{"compound": "L12 Pd3Fe", "method": "PBEsol", "remark": "without LO-TO splitting", "highest Γ-point phonon frequency [cm⁻¹]": 225}